compound & symmetry & system & theory & substitution energy [eV] \\
\hline
Mo4S6SeTe & P3m1, trigonal & Cl at the S position (site 5 of 6), 1-in-18 replacement & PBE+D3(BJ) & 1.20 \\